compound, space group, system, method, remark, N(E) within ~0.2 eV of EF [states/eV per atom]
HfTa4C5, I4/m, "(001) surface, 8.9 Å film", DFT-PBEsol, doubtful, 0.290